[r²SCAN] BeCd3S2Se2 (R3m), +0.5% biaxial strain parallel to (10-10) (remark: without LO-TO splitting): highest-frequency Γ mode without LO–TO splitting = 588 1/cm